[PET-OMat-S (machine-learned potential)] RuCoFeGe (space group R-3m, #166), 2 + 2 superlattice: Hill shear modulus = 69.07 GPa, Young's modulus E in the Hill approximation = 185.4 GPa, polycrystalline Poisson's ratio ν (Hill average) = 0.342, longitudinal wave velocity of the polycrystalline aggregate = 5.537 km/s, vt (polycrystal) = 2.711 km/s, ΘD (elastic) = 388.1 K
[PET-OMat-S (machine-learned potential)] Co2TiHfB6 (space group C2/m, #12), 2 + 2 superlattice: Hill shear modulus = 192.9 GPa, Young's modulus E in the Hill approximation = 462.5 GPa, polycrystalline Poisson's ratio ν (Hill average) = 0.199, longitudinal wave velocity of the polycrystalline aggregate = 8.128 km/s, vt (polycrystal) = 4.983 km/s, ΘD (elastic) = 794.9 K
[MACE-MPA-0+D3(BJ) (machine-learned potential)] UAs2O6 (space group C2/m): Hill shear modulus = 28.26 GPa, Young's modulus E in the Hill approximation = 69.00 GPa, maximum zone-centre vibrational frequency of the computational cell = 836.4 1/cm, polycrystalline Poisson's ratio ν (Hill average) = 0.221, longitudinal wave velocity of the polycrystalline aggregate = 3.510 km/s, vt (polycrystal) = 2.101 km/s
[MACE-MPA-0 (machine-learned potential)] CoFeBaP2 (space group I-4m2, #119): Hill shear modulus = 49.19 GPa, Young's modulus E in the Hill approximation = 125.9 GPa, elastic stiffness c11 = 185.5 GPa, elastic stiffness c12 = 58.02 GPa, elastic stiffness c13 = 71.30 GPa, elastic stiffness c33 = 107.8 GPa
[MACE-MPA-0 (machine-learned potential)] FeCrSiGe (space group P4/nmm, #129), 1 + 1 superlattice: Hill shear modulus = 46.43 GPa, Young's modulus E in the Hill approximation = 125.2 GPa, polycrystalline Poisson's ratio ν (Hill average) = 0.348, longitudinal wave velocity of the polycrystalline aggregate = 5.246 km/s, vt (polycrystal) = 2.531 km/s, ΘD (elastic) = 370.5 K
[SevenNet-l3i5 (machine-learned potential)] Al3RhCoMo (space group Pmma, #51), 2 + 2 superlattice: Hill shear modulus = 57.74 GPa, Young's modulus E in the Hill approximation = 156.9 GPa, polycrystalline Poisson's ratio ν (Hill average) = 0.358, longitudinal wave velocity of the polycrystalline aggregate = 6.131 km/s, vt (polycrystal) = 2.880 km/s, ΘD (elastic) = 405.7 K
[GFN1-xTB (tight binding)] wurtzite indium phosphide: Hill shear modulus = 25.60 GPa, Young's modulus E in the Hill approximation = 68.20 GPa, elastic stiffness c11 = 103.5 GPa, elastic stiffness c12 = 51.80 GPa, elastic stiffness c13 = 43.16 GPa, elastic stiffness c33 = 126.6 GPa; vs observed: InP (F-43m): shear modulus 33 GPa, Young's modulus 86 GPa
[MACE-MPA-0 (machine-learned potential)] Hf2SiGeO8 (space group P2/c, #13), 2 + 2 superlattice: Hill shear modulus = 89.93 GPa, Young's modulus E in the Hill approximation = 235.8 GPa, polycrystalline Poisson's ratio ν (Hill average) = 0.311, longitudinal wave velocity of the polycrystalline aggregate = 6.799 km/s, vt (polycrystal) = 3.561 km/s, ΘD (elastic) = 526.5 K
[r²SCAN] MgCaRbCsSb2 (space group Pm, #6), 2 + 2 superlattice: Hill shear modulus = 11.10 GPa, Young's modulus E in the Hill approximation = 28.13 GPa, polycrystalline Poisson's ratio ν (Hill average) = 0.267, longitudinal wave velocity of the polycrystalline aggregate = 3.054 km/s, vt (polycrystal) = 1.722 km/s, ΘD (elastic) = 168.3 K
[PET-MAD-S 1.6 (machine-learned potential)] Rb2Pb2AsBi (space group P3m1, #156): Hill shear modulus = 12.13 GPa, Young's modulus E in the Hill approximation = 30.46 GPa, elastic stiffness c11 = 36.53 GPa, elastic stiffness c12 = 13.49 GPa, elastic stiffness c13 = 13.97 GPa, elastic stiffness c33 = 31.26 GPa
[SevenNet-0 (machine-learned potential)] CdCu2AuSc4 (space group R-3m, #166): Hill shear modulus = 11.93 GPa, Young's modulus E in the Hill approximation = 34.18 GPa, elastic stiffness c11 = 106.9 GPa, elastic stiffness c12 = 82.01 GPa, elastic stiffness c13 = 69.90 GPa, elastic stiffness c33 = 109.8 GPa
[PET-OMAD-S (machine-learned potential)] Ga3Al3Cu4Sc2 (space group P6/mmm, #191), 1 + 1 superlattice: Hill shear modulus = 61.50 GPa, Young's modulus E in the Hill approximation = 153.1 GPa, elastic stiffness c11 = 171.4 GPa, elastic stiffness c12 = 60.33 GPa, elastic stiffness c13 = 52.08 GPa, elastic stiffness c33 = 234.4 GPa